Relaxed structures from a DFT study of one He atom in amorphous GeO2

They can include metastable forms, forms that only their symmetry keeps from distorting, and reference structures, such as a clean host or a free molecule. Many lattices were held, and may come from another functional. Learned potentials proposed many of the starting structures, and made any amorphous part.

A cell of the film with one added He (36 Ge, 1 He and 72 O atoms), relaxed in r2SCAN+rVV10:
109
Lattice="11.9924 -0.0531 -0.4534 -0.0619 13.0124 -0.0189 -0.4539 0.0146 11.75" pbc="T T T"
O 10.185 2.939 -0.351
Ge 7.855 6.203 -0.26
Ge 10.522 12.75 -0.324
Ge 1.091 11.483 0.132
O 6.154 6.503 0.174
O 6.06 2.426 0.364
Ge 11.747 3.295 0.389
O 4.668 12.865 0.527
O 11.712 0.79 0.591
O 11.638 5.068 0.602
O 9.119 12.628 0.707
O 8.763 5.513 1.04
O 4.495 10.089 1
Ge 8.374 11.055 0.956
Ge 5.194 11.578 1.588
Ge 10.395 5.729 1.664
Ge 5.497 3.139 1.847
O 4.107 4.252 1.762
O 9.575 10.1 1.798
O 6.905 11.317 1.863
O 1.219 11.746 1.866
O 10.589 7.442 1.98
O 2.492 1.186 2.097
Ge 0.901 0.424 2.291
O 6.826 4.132 2.423
O 0.009 2.799 2.525
Ge 9.549 8.633 2.747
O 7.834 8.258 2.89
O 5.09 1.89 3.044
O 4.452 12.107 3.084
Ge 3.799 0.714 3.212
O 10.464 4.855 3.197
Ge 3.663 4.778 3.378
Ge 11.185 3.276 3.536
O 3.045 6.412 3.553
O 0.344 0.473 3.95
O 5.256 8.069 3.947
O 2.575 3.544 3.986
O 9.866 2.234 4.067
Ge 6.724 4.617 4.117
Ge 6.942 7.79 4.336
O 10.231 9.008 4.311
O 5.024 4.745 4.496
O 7.482 6.125 4.597
O 3.072 0.621 4.823
Ge 3.825 7.438 4.766
O 1.479 11.131 4.782
O 7.388 3.269 4.973
Ge 1.447 12.846 5.097
O 2.581 8.596 5.193
O 0.226 3.255 5.406
Ge 9.009 2.853 5.462
Ge 1.918 3.643 5.603
Ge 10.979 8.35 5.736
O 7.369 8.78 5.726
O -0.175 6.875 5.969
Ge 1.772 9.918 6.008
O 9.892 4.24 6.111
O 2.111 5.302 6.111
O 4.441 6.708 6.255
O 0.98 0.318 6.707
O 0.225 9.511 6.735
O 8.605 1.759 6.774
O 2.642 2.691 6.865
O 9.813 8.058 7.008
Ge 0.997 6.216 7.097
Ge 8.092 8.292 7.249
O 5.847 1.452 7.325
O 2.607 10.794 7.265
O 6.982 4.125 7.497
Ge 1.993 1.314 7.738
Ge 7.258 2.393 7.739
Ge 10.543 4.445 7.735
O 7.162 6.914 7.837
Ge 3.858 7.275 7.801
O 4.545 8.89 7.824
O 2.081 7.34 7.922
O 5.302 11.615 7.888
O 0.166 5.162 8.229
Ge 4.005 10.482 8.27
Ge 5.062 0.274 8.351
O 3.324 0.381 8.366
Ge 7.684 5.381 8.5
O 7.938 9.467 8.544
O 10.583 2.939 8.621
O 9.438 5.496 8.594
O 1.033 1.843 9.087
O 4.52 6.39 9.177
O 7.807 2.333 9.407
Ge 9.506 2.239 9.806
O 9.911 0.537 9.906
O 5.637 0.61 9.972
He -0.331 7.626 10.027
O 3.613 10.749 9.954
O 7.175 5.117 10.148
Ge 7.427 9.082 10.176
O 5.702 8.81 10.296
Ge 4.798 7.333 10.651
Ge 1.504 1.62 10.765
O 3.196 2.076 10.865
O 8.221 7.693 10.932
O 7.709 10.56 11.046
O 1.301 12.904 11.035
O 3.239 7.995 11.096
O 10.91 11.267 11.066
Ge 4.659 1.221 11.274
Ge 3.122 9.737 11.302
O 1.402 10.001 11.469
O 0.685 2.927 11.622

A cell of the film with one added He (36 Ge, 1 He and 72 O atoms), relaxed in r2SCAN+rVV10:
109
Lattice="11.9924 -0.0531 -0.4534 -0.0619 13.0124 -0.0189 -0.4539 0.0146 11.75" pbc="T T T"
O 10.186 2.924 -0.357
Ge 7.851 6.182 -0.26
Ge 10.525 12.737 -0.32
Ge 1.096 11.471 0.138
O 6.151 6.484 0.173
O 6.059 2.424 0.366
Ge 11.744 3.284 0.389
O 4.671 12.858 0.53
O 11.713 0.78 0.595
O 11.634 5.057 0.6
O 9.119 12.618 0.708
O 8.762 5.496 1.04
O 4.496 10.082 1.009
Ge 8.375 11.044 0.958
Ge 5.195 11.572 1.594
Ge 10.393 5.719 1.664
Ge 5.492 3.139 1.847
O 4.103 4.252 1.763
O 9.573 10.09 1.804
O 6.907 11.308 1.866
O 1.221 11.738 1.872
O 10.583 7.432 1.98
O 2.495 1.179 2.099
Ge 0.904 0.416 2.294
O 6.82 4.134 2.422
O 0.009 2.791 2.525
Ge 9.544 8.621 2.749
O 7.829 8.244 2.894
O 5.091 1.888 3.044
O 4.455 12.104 3.09
Ge 3.802 0.711 3.215
O 10.465 4.847 3.198
Ge 3.659 4.774 3.382
Ge 11.185 3.267 3.536
O 3.04 6.408 3.555
O 0.344 0.467 3.952
O 2.574 3.536 3.988
O 5.253 8.061 3.954
O 9.866 2.222 4.062
Ge 6.721 4.607 4.12
Ge 6.939 7.778 4.342
O 10.223 8.995 4.315
O 5.02 4.738 4.5
O 7.479 6.112 4.603
O 3.075 0.618 4.827
Ge 3.817 7.436 4.769
O 1.482 11.132 4.787
O 7.382 3.252 4.968
He 6.99 12.252 5.091
Ge 1.448 12.847 5.101
O 2.576 8.596 5.199
O 0.225 3.246 5.407
Ge 9.005 2.837 5.455
Ge 1.917 3.633 5.605
Ge 10.977 8.34 5.738
O 7.371 8.763 5.733
O -0.177 6.865 5.968
Ge 1.768 9.918 6.014
O 9.886 4.224 6.106
O 2.109 5.292 6.112
O 4.432 6.704 6.258
O 0.98 0.314 6.712
O 0.219 9.507 6.733
O 8.604 1.74 6.765
O 2.641 2.686 6.87
O 9.818 8.043 7.015
Ge 0.991 6.202 7.096
O 5.847 1.435 7.325
Ge 8.095 8.27 7.254
O 2.6 10.79 7.276
O 6.982 4.106 7.495
Ge 1.993 1.309 7.744
Ge 7.261 2.374 7.734
Ge 10.541 4.423 7.729
O 7.164 6.893 7.84
Ge 3.848 7.266 7.806
O 4.537 8.88 7.831
O 2.071 7.328 7.925
O 5.299 11.603 7.896
O 0.162 5.145 8.225
Ge 4 10.473 8.277
Ge 5.062 0.263 8.357
O 3.324 0.374 8.372
Ge 7.685 5.359 8.502
O 7.938 9.445 8.548
O 10.585 2.916 8.611
O 9.439 5.472 8.596
O 1.034 1.835 9.093
O 4.513 6.38 9.179
O 7.812 2.313 9.402
Ge 9.511 2.22 9.801
O 9.917 0.519 9.908
O 5.638 0.605 9.976
O 3.613 10.74 9.963
O 7.173 5.095 10.148
Ge 7.426 9.065 10.181
O 5.701 8.797 10.303
Ge 4.796 7.321 10.655
Ge 1.506 1.61 10.77
O 3.196 2.068 10.871
O 8.218 7.673 10.933
O 7.713 10.543 11.05
O 1.302 12.893 11.04
O 3.24 7.984 11.105
O 10.915 11.254 11.073
Ge 4.661 1.215 11.279
Ge 3.126 9.727 11.31
O 1.405 9.989 11.476
O 0.684 2.916 11.626

A cell of the film with one added He (36 Ge, 1 He and 72 O atoms), relaxed in r2SCAN+rVV10:
109
Lattice="11.9924 -0.0531 -0.4534 -0.0619 13.0124 -0.0189 -0.4539 0.0146 11.75" pbc="T T T"
O 10.174 2.952 -0.347
Ge 7.84 6.208 -0.252
Ge 10.514 12.754 -0.316
Ge 1.086 11.497 0.143
O 6.139 6.504 0.184
O 6.045 2.438 0.378
Ge 11.734 3.304 0.397
O 4.652 12.878 0.542
O 11.7 0.803 0.595
O 11.624 5.077 0.612
O 9.112 12.637 0.718
O 8.747 5.512 1.045
O 4.49 10.104 1.017
Ge 8.363 11.067 0.972
Ge 5.183 11.596 1.607
Ge 10.377 5.735 1.671
O 4.086 4.266 1.77
O 9.562 10.11 1.815
Ge 5.475 3.153 1.857
O 6.896 11.341 1.881
O 1.209 11.765 1.877
O 10.564 7.448 1.986
O 2.478 1.202 2.112
Ge 0.885 0.442 2.3
O 6.804 4.149 2.43
O -0.004 2.805 2.532
He 1.288 8.844 2.525
Ge 9.531 8.64 2.758
O 7.816 8.267 2.901
O 5.072 1.908 3.058
O 4.44 12.124 3.102
Ge 3.784 0.73 3.228
O 10.45 4.861 3.204
Ge 3.646 4.79 3.389
Ge 11.17 3.281 3.543
O 3.03 6.425 3.566
O 0.324 0.484 3.959
O 2.558 3.555 3.995
O 5.242 8.081 3.963
O 9.849 2.238 4.069
Ge 6.708 4.627 4.126
Ge 6.928 7.798 4.35
O 10.214 9.01 4.322
O 5.007 4.757 4.508
O 7.467 6.132 4.609
O 3.049 0.635 4.836
Ge 3.811 7.447 4.782
O 1.466 11.143 4.79
O 7.369 3.272 4.974
Ge 1.424 12.858 5.107
O 2.569 8.604 5.216
O 0.21 3.26 5.414
Ge 8.99 2.853 5.463
Ge 1.901 3.65 5.611
Ge 10.965 8.36 5.749
O 7.358 8.789 5.739
O -0.195 6.881 5.983
Ge 1.758 9.932 6.019
O 9.873 4.239 6.114
O 2.093 5.311 6.113
O 4.423 6.714 6.271
O 0.96 0.327 6.718
O 0.21 9.524 6.74
O 8.587 1.76 6.776
O 2.623 2.702 6.876
O 9.803 8.079 7.027
Ge 0.981 6.219 7.104
O 5.832 1.463 7.339
Ge 8.08 8.303 7.262
O 2.589 10.808 7.279
O 6.972 4.132 7.503
Ge 1.974 1.324 7.749
Ge 7.247 2.4 7.747
Ge 10.53 4.44 7.736
O 7.154 6.921 7.845
Ge 3.838 7.282 7.817
O 4.523 8.898 7.841
O 2.061 7.341 7.937
O 5.284 11.627 7.898
O 0.154 5.155 8.229
Ge 3.987 10.493 8.281
Ge 5.047 0.285 8.364
O 3.308 0.395 8.378
Ge 7.676 5.387 8.505
O 10.568 2.934 8.62
O 9.43 5.495 8.598
O 7.919 9.475 8.559
O 1.019 1.856 9.098
O 4.499 6.397 9.194
O 7.797 2.341 9.416
Ge 9.495 2.243 9.814
O 9.895 0.541 9.916
O 5.623 0.619 9.985
O 3.604 10.762 9.967
O 7.163 5.126 10.152
Ge 7.411 9.09 10.193
O 5.687 8.816 10.312
Ge 4.782 7.34 10.667
Ge 1.495 1.635 10.774
O 3.186 2.09 10.877
O 8.206 7.701 10.947
O 1.291 12.919 11.044
O 3.228 8.008 11.117
O 7.692 10.567 11.065
O 10.906 11.275 11.074
Ge 4.647 1.231 11.287
Ge 3.119 9.752 11.318
O 1.399 10.016 11.484
O 0.674 2.941 11.632

A cell of the film with one added He (36 Ge, 1 He and 72 O atoms), relaxed in r2SCAN+rVV10:
109
Lattice="11.9924 -0.0531 -0.4534 -0.0619 13.0124 -0.0189 -0.4539 0.0146 11.75" pbc="T T T"
O 10.198 2.915 -0.371
Ge 7.885 6.169 -0.277
Ge 10.536 12.721 -0.339
Ge 1.106 11.454 0.11
O 6.183 6.468 0.15
O 6.068 2.421 0.347
Ge 11.758 3.271 0.372
O 4.688 12.853 0.514
O 11.728 0.762 0.572
O 11.653 5.046 0.581
O 9.136 12.608 0.698
O 8.784 5.489 1.034
O 4.503 10.076 0.993
Ge 8.391 11.036 0.952
Ge 10.419 5.714 1.649
Ge 5.206 11.565 1.576
O 4.12 4.252 1.744
Ge 5.505 3.134 1.829
O 9.59 10.09 1.808
O 1.239 11.716 1.845
O 6.916 11.296 1.851
O 10.608 7.429 1.958
O 2.504 1.161 2.077
Ge 0.916 0.392 2.269
O 6.835 4.122 2.412
O 0.016 2.777 2.507
Ge 9.57 8.612 2.74
O 7.857 8.226 2.883
O 5.097 1.883 3.025
O 4.469 12.098 3.073
Ge 3.812 0.704 3.196
O 10.498 4.848 3.187
Ge 3.672 4.769 3.362
Ge 11.198 3.259 3.519
O 3.062 6.406 3.539
O 0.357 0.449 3.927
O 5.279 8.054 3.941
O 9.873 2.218 4.037
O 2.583 3.529 3.957
Ge 6.73 4.595 4.11
Ge 6.964 7.765 4.331
O 10.255 8.975 4.304
O 5.029 4.724 4.487
O 7.492 6.097 4.597
O 3.082 0.613 4.806
Ge 3.842 7.427 4.756
O 1.497 11.119 4.77
He 9.739 12.066 4.785
O 7.393 3.24 4.956
Ge 1.458 12.835 5.081
O 2.601 8.585 5.188
Ge 9.018 2.825 5.437
O 0.243 3.222 5.386
Ge 1.933 3.618 5.577
Ge 11.006 8.328 5.732
O 7.397 8.755 5.719
O -0.155 6.849 5.969
Ge 1.791 9.91 5.998
O 9.911 4.206 6.085
O 2.131 5.278 6.08
O 4.455 6.692 6.244
O 0.991 0.305 6.69
O 8.618 1.728 6.748
O 0.248 9.495 6.726
O 2.657 2.674 6.846
O 9.844 8.047 7.009
Ge 1.022 6.179 7.083
Ge 8.121 8.271 7.242
O 5.858 1.439 7.308
O 2.626 10.785 7.255
O 7.021 4.106 7.479
Ge 2.006 1.3 7.722
Ge 7.277 2.371 7.718
Ge 10.571 4.402 7.707
O 7.197 6.892 7.836
Ge 3.875 7.252 7.793
O 4.556 8.87 7.822
O 2.099 7.301 7.919
O 5.318 11.601 7.877
O 0.202 5.101 8.199
Ge 5.074 0.261 8.335
Ge 4.022 10.466 8.26
O 3.336 0.366 8.351
Ge 7.729 5.357 8.485
O 7.961 9.447 8.536
O 10.592 2.898 8.595
O 9.483 5.473 8.565
O 1.045 1.823 9.07
O 4.548 6.37 9.166
O 7.822 2.298 9.387
Ge 9.52 2.209 9.789
O 9.922 0.507 9.892
O 3.635 10.732 9.945
O 5.648 0.599 9.956
O 7.228 5.077 10.133
Ge 7.457 9.057 10.169
O 5.73 8.794 10.294
Ge 4.828 7.315 10.639
Ge 1.516 1.596 10.747
O 3.205 2.058 10.851
O 8.248 7.662 10.915
O 7.748 10.531 11.043
O 10.925 11.239 11.047
O 1.315 12.879 11.016
O 3.269 7.974 11.086
Ge 4.672 1.21 11.259
Ge 3.143 9.716 11.289
O 1.42 9.974 11.445
O 0.693 2.901 11.604

A cell of the film with one added He (36 Ge, 1 He and 72 O atoms), relaxed in r2SCAN+rVV10:
109
Lattice="11.8712 0.3366 -0.1429 0.3368 11.5012 -0.1644 -0.1429 -0.1642 11.8324" pbc="T T T"
Ge 5.824 9.546 -0.164
O 8.324 4.345 -0.111
O 2.37 9.639 -0.083
O 5.698 3.454 0.115
Ge 3.194 8.119 0.176
O 10.584 2.682 0.341
O 3.24 2.188 0.503
O 7.348 9.671 0.646
Ge 8.969 5.794 0.699
O 4.818 8.446 0.751
O 7.882 1.816 1.04
Ge 12.006 11.268 1
O 1.139 3.551 1.381
O 2.445 7.152 1.413
Ge 6.552 2.864 1.491
Ge 11.29 3.775 1.546
O 7.656 6.603 1.538
O 1.069 0.582 1.566
O 10.458 11.723 1.643
Ge 2.011 2.034 1.738
O 10.321 5.226 1.709
O 4.813 5.686 1.98
O 0.333 9.471 2.127
O 9.412 8.794 2.211
Ge 7.873 9.62 2.32
Ge 8.682 0.971 2.36
O 5.458 1.874 2.428
O 7.16 4.113 2.568
Ge 6.488 5.716 2.567
Ge 3.466 6.58 2.719
O 8.001 11.259 2.89
Ge 10.947 9.109 3.005
O 11.507 2.951 3.089
O 2.781 1.846 3.307
O 11.478 7.465 3.323
O 6.734 9.131 3.531
O 4.164 7.955 3.557
O 8.893 2.041 3.72
O 2.215 5.766 3.681
Ge 4.417 2.282 3.762
O 4.399 4.002 4.208
O 6.529 6.41 4.174
Ge 5.733 7.984 4.336
Ge 10.369 2.712 4.367
Ge 0.984 6.758 4.463
O 10.61 10.041 4.476
O 1.704 8.328 4.849
O 9.882 4.259 5.05
O 5.05 1.494 5.211
O 11.059 1.672 5.602
O 7.095 3.552 5.568
Ge 3.824 4.466 5.811
O 3.862 6.211 5.834
O 0.265 6.043 5.906
O 5.501 8.439 6.014
O 2.165 3.99 6.051
Ge 8.608 4.107 6.247
Ge 10.427 9.795 6.208
Ge 5.929 2.502 6.374
Ge 1.73 9.074 6.421
O 2.303 10.722 6.362
O 9.327 8.447 6.532
O 8.341 5.691 6.917
O 11.978 9.413 6.94
O 9.818 11.3 6.92
O 4.761 3.649 7.049
Ge 1.065 4.947 7.014
Ge 4.366 7.461 6.952
Ge 10.185 1.421 7.122
O 9.052 2.769 7.34
O 2.932 8.323 7.497
O 6.642 1.427 7.551
Ge 9.084 7.106 7.641
O 2.096 1.625 7.751
O 0.052 3.744 7.771
Ge 2.813 11.438 7.884
O 1.94 5.88 8.222
O 5.204 6.648 8.235
O 4.454 10.926 8.299
O 11.286 1.51 8.486
O 10.568 6.681 8.491
Ge 0.732 2.339 8.611
O 7.946 7.522 8.898
Ge 7.081 1.881 9.201
O 6.504 3.547 9.319
O 1.866 11.01 9.323
Ge 6.328 7.192 9.455
O 0.737 8.326 9.555
Ge 1.546 6.758 9.683
O 3.982 1.715 9.779
O 8.699 1.867 9.916
O 10.316 4.214 9.907
He 9.127 9.958 9.914
Ge 4.732 0.15 9.962
O 5.866 8.768 10.037
O 6.446 0.487 10.056
Ge 10.65 5.93 10.089
O 1.304 2.79 10.211
O 3.738 4.327 10.383
Ge 1.165 9.814 10.377
Ge 5.507 4.333 10.54
O 3.076 7.071 10.486
O 0.461 5.791 10.687
O 6.171 5.957 10.705
Ge 2.981 2.766 10.754
Ge 9.364 3.126 10.915
O 11.664 10.83 11.102
O 9.558 6.643 11.287
O 4.78 10.854 11.336

A cell of the film with one added He (36 Ge, 1 He and 72 O atoms), relaxed in r2SCAN+rVV10:
109
Lattice="11.8712 0.3366 -0.1429 0.3368 11.5012 -0.1644 -0.1429 -0.1642 11.8324" pbc="T T T"
O 8.308 4.332 -0.11
Ge 5.811 9.55 -0.146
O 2.359 9.642 -0.082
O 5.685 3.443 0.106
Ge 3.179 8.123 0.187
O 10.555 2.67 0.378
O 3.23 2.188 0.5
Ge 8.948 5.787 0.694
O 7.325 9.694 0.678
O 4.806 8.44 0.758
O 7.857 1.795 1.031
Ge 12.002 11.265 1.007
O 1.122 3.55 1.363
O 2.431 7.167 1.434
Ge 6.534 2.851 1.486
O 7.639 6.598 1.536
O 1.059 0.583 1.584
Ge 11.278 3.782 1.557
Ge 1.999 2.041 1.734
O 10.306 5.232 1.702
O 10.454 11.71 1.659
O 4.797 5.686 1.984
O 0.331 9.465 2.129
O 9.401 8.8 2.218
Ge 7.868 9.636 2.346
Ge 8.679 0.977 2.355
O 5.437 1.871 2.429
He 4.223 10.75 2.464
O 7.14 4.105 2.56
Ge 6.474 5.71 2.566
Ge 3.458 6.585 2.73
O 8.009 11.273 2.92
Ge 10.941 9.107 3.006
O 11.518 2.997 3.118
O 2.761 1.876 3.309
O 11.469 7.46 3.323
O 4.167 7.953 3.57
O 6.743 9.135 3.566
O 8.894 2.087 3.681
O 2.209 5.764 3.69
Ge 4.403 2.288 3.765
O 4.397 4.006 4.219
O 6.528 6.401 4.175
Ge 5.737 7.977 4.349
Ge 10.36 2.731 4.373
Ge 0.972 6.753 4.466
O 10.608 10.033 4.482
O 1.693 8.323 4.852
O 9.871 4.266 5.082
O 5.031 1.492 5.213
O 11.026 1.666 5.599
O 7.088 3.536 5.578
Ge 3.814 4.463 5.821
O 3.852 6.208 5.847
O 0.253 6.04 5.91
O 5.502 8.427 6.029
O 2.155 3.987 6.061
Ge 10.419 9.784 6.213
Ge 8.593 4.1 6.272
Ge 5.915 2.491 6.381
Ge 1.72 9.069 6.424
O 2.295 10.716 6.361
O 9.327 8.429 6.529
O 9.807 11.289 6.924
Ge 1.052 4.945 7.021
O 8.312 5.677 6.954
Ge 4.357 7.458 6.963
O 11.97 9.41 6.95
Ge 10.17 1.412 7.128
O 4.752 3.643 7.056
O 9.035 2.757 7.36
O 2.921 8.32 7.502
O 6.629 1.411 7.553
O 2.084 1.619 7.748
Ge 9.067 7.101 7.651
O 0.038 3.738 7.773
Ge 2.803 11.431 7.884
O 1.922 5.877 8.232
O 5.19 6.652 8.253
O 4.442 10.914 8.3
O 11.279 1.502 8.485
O 10.551 6.665 8.496
Ge 0.723 2.333 8.611
O 7.931 7.555 8.895
Ge 7.076 1.865 9.203
O 6.503 3.534 9.315
O 1.85 11.001 9.319
Ge 6.323 7.198 9.464
O 0.72 8.319 9.566
Ge 1.529 6.75 9.696
O 3.972 1.704 9.775
O 8.692 1.85 9.927
O 10.319 4.19 9.931
Ge 4.722 0.139 9.963
O 6.436 0.474 10.059
Ge 10.637 5.912 10.093
O 5.859 8.769 10.058
O 1.3 2.787 10.208
O 3.738 4.322 10.372
Ge 1.151 9.81 10.379
Ge 5.507 4.326 10.533
O 3.057 7.065 10.502
Ge 2.979 2.762 10.749
O 0.443 5.783 10.698
O 6.176 5.948 10.702
Ge 9.352 3.106 10.932
O 11.655 10.834 11.107
O 9.53 6.631 11.274
O 4.764 10.853 11.341

A cell of the film with one added He (36 Ge, 1 He and 72 O atoms), relaxed in r2SCAN+rVV10:
109
Lattice="11.8712 0.3366 -0.1429 0.3368 11.5012 -0.1644 -0.1429 -0.1642 11.8324" pbc="T T T"
Ge 5.825 9.547 -0.166
O 8.325 4.351 -0.11
O 2.366 9.637 -0.087
O 5.698 3.453 0.116
Ge 3.195 8.119 0.171
O 10.582 2.683 0.344
O 3.239 2.186 0.505
O 7.347 9.668 0.648
Ge 8.973 5.797 0.703
O 4.818 8.445 0.746
O 7.882 1.815 1.039
Ge 12.005 11.264 0.998
O 1.14 3.549 1.38
O 2.445 7.148 1.404
Ge 6.551 2.861 1.493
Ge 11.291 3.774 1.547
O 7.658 6.603 1.542
O 1.068 0.578 1.562
O 10.458 11.72 1.642
Ge 2.009 2.03 1.739
O 10.323 5.225 1.713
O 4.814 5.683 1.975
O 0.334 9.468 2.125
O 9.411 8.791 2.213
Ge 7.872 9.618 2.321
Ge 8.682 0.968 2.358
O 5.457 1.873 2.432
O 7.16 4.11 2.569
Ge 6.488 5.713 2.566
Ge 3.465 6.577 2.711
O 8 11.258 2.889
Ge 10.948 9.107 3.003
O 11.509 2.948 3.089
O 2.779 1.844 3.308
O 11.481 7.464 3.323
O 4.162 7.955 3.545
O 6.736 9.13 3.536
O 8.895 2.036 3.72
O 2.215 5.766 3.678
Ge 4.414 2.282 3.763
O 4.396 4.003 4.207
O 6.523 6.407 4.174
Ge 5.728 7.982 4.331
Ge 10.371 2.709 4.366
Ge 0.986 6.758 4.463
O 10.613 10.038 4.475
O 1.709 8.326 4.851
O 9.883 4.258 5.046
O 5.044 1.499 5.216
O 11.061 1.673 5.603
O 7.092 3.558 5.568
Ge 3.817 4.469 5.808
O 3.851 6.214 5.836
O 0.265 6.044 5.905
O 2.159 3.987 6.046
O 5.491 8.438 6.007
Ge 8.609 4.108 6.243
Ge 10.432 9.794 6.208
Ge 5.925 2.51 6.376
Ge 1.736 9.075 6.422
O 2.31 10.722 6.361
O 9.336 8.445 6.538
O 8.347 5.693 6.914
O 11.984 9.417 6.942
O 9.819 11.3 6.913
O 4.757 3.657 7.047
Ge 1.064 4.945 7.013
Ge 4.365 7.46 6.954
Ge 10.185 1.421 7.12
O 9.052 2.77 7.335
O 2.934 8.324 7.503
He 7.182 10.114 7.508
O 6.639 1.44 7.554
Ge 9.092 7.102 7.645
O 2.092 1.626 7.751
O 0.05 3.744 7.772
Ge 2.812 11.439 7.885
O 1.942 5.876 8.219
O 5.215 6.649 8.231
O 4.453 10.93 8.3
O 11.283 1.51 8.487
O 10.576 6.68 8.495
Ge 0.729 2.339 8.613
O 7.957 7.51 8.909
Ge 7.076 1.891 9.206
O 6.499 3.558 9.322
O 1.86 11.007 9.319
Ge 6.334 7.193 9.457
O 0.735 8.322 9.552
Ge 1.548 6.756 9.68
O 3.978 1.719 9.78
O 8.696 1.877 9.915
O 10.319 4.214 9.91
Ge 4.73 0.155 9.964
O 5.872 8.771 10.035
O 6.442 0.498 10.062
Ge 10.657 5.928 10.093
O 1.3 2.788 10.214
O 3.733 4.33 10.391
Ge 1.161 9.81 10.374
Ge 5.503 4.338 10.547
O 3.08 7.075 10.478
O 0.468 5.788 10.688
O 6.163 5.963 10.711
Ge 2.977 2.767 10.758
Ge 9.364 3.129 10.918
O 11.66 10.825 11.099
O 9.567 6.644 11.292
O 4.779 10.854 11.335

A cell of the film with one added He (36 Ge, 1 He and 72 O atoms), relaxed in r2SCAN+rVV10:
109
Lattice="11.8712 0.3366 -0.1429 0.3368 11.5012 -0.1644 -0.1429 -0.1642 11.8324" pbc="T T T"
Ge 5.823 9.548 -0.165
O 8.326 4.347 -0.107
O 2.365 9.634 -0.082
O 5.703 3.453 0.116
Ge 3.195 8.117 0.172
O 10.583 2.68 0.351
O 3.242 2.19 0.508
O 7.351 9.672 0.637
Ge 8.971 5.796 0.704
O 4.819 8.444 0.748
O 7.884 1.811 1.043
Ge 12.007 11.264 1.004
O 1.141 3.548 1.387
O 2.445 7.141 1.401
Ge 6.554 2.858 1.493
O 7.655 6.6 1.543
O 1.069 0.579 1.565
Ge 11.292 3.774 1.554
Ge 2.012 2.03 1.742
O 10.324 5.226 1.714
O 10.461 11.718 1.653
O 4.811 5.678 1.977
O 0.336 9.468 2.132
O 9.412 8.789 2.211
Ge 7.872 9.614 2.312
Ge 8.682 0.965 2.365
O 5.458 1.871 2.43
O 7.16 4.108 2.571
Ge 6.486 5.71 2.568
Ge 3.459 6.568 2.711
O 7.999 11.251 2.89
Ge 10.946 9.109 3.007
O 11.508 2.952 3.099
O 2.783 1.838 3.31
O 11.476 7.465 3.327
O 6.712 9.117 3.498
O 4.152 7.944 3.551
O 8.892 2.037 3.723
O 2.207 5.761 3.678
Ge 4.419 2.277 3.765
O 4.395 3.997 4.212
O 6.524 6.404 4.175
Ge 5.722 7.977 4.327
Ge 10.366 2.711 4.373
Ge 0.982 6.757 4.465
O 10.607 10.041 4.479
O 1.704 8.325 4.855
O 9.879 4.259 5.055
O 5.055 1.493 5.215
O 11.055 1.673 5.609
O 7.093 3.557 5.579
Ge 3.819 4.46 5.814
O 3.853 6.205 5.839
He 7.258 10.696 5.75
O 0.263 6.04 5.907
O 5.492 8.436 6.004
O 2.16 3.982 6.052
Ge 10.429 9.796 6.212
Ge 8.608 4.11 6.256
Ge 5.93 2.501 6.381
Ge 1.732 9.074 6.426
O 2.306 10.721 6.367
O 9.332 8.447 6.537
O 8.343 5.694 6.928
O 11.98 9.414 6.945
O 9.823 11.3 6.927
Ge 1.063 4.943 7.015
Ge 4.365 7.457 6.95
Ge 10.184 1.423 7.131
O 4.756 3.644 7.053
O 9.052 2.773 7.348
O 2.934 8.321 7.502
O 6.647 1.432 7.559
Ge 9.086 7.11 7.65
O 2.091 1.625 7.755
O 0.05 3.743 7.776
Ge 2.813 11.438 7.889
O 1.939 5.875 8.221
O 5.214 6.65 8.23
O 4.455 10.931 8.303
O 11.285 1.511 8.495
O 10.57 6.684 8.5
Ge 0.731 2.34 8.619
O 7.949 7.537 8.905
Ge 7.08 1.885 9.211
O 6.502 3.552 9.322
O 1.863 11.007 9.326
Ge 6.331 7.199 9.455
O 0.735 8.324 9.553
Ge 1.546 6.756 9.681
O 3.982 1.721 9.783
O 8.699 1.872 9.921
O 10.323 4.212 9.917
Ge 4.73 0.156 9.968
O 5.859 8.773 10.034
O 6.444 0.491 10.066
Ge 10.655 5.928 10.095
O 1.305 2.793 10.218
O 3.74 4.333 10.393
Ge 1.161 9.81 10.378
Ge 5.509 4.339 10.546
O 3.079 7.076 10.478
O 0.466 5.791 10.691
O 6.172 5.963 10.706
Ge 2.983 2.771 10.761
Ge 9.367 3.126 10.923
O 11.66 10.824 11.105
O 9.561 6.643 11.292
O 4.776 10.855 11.339
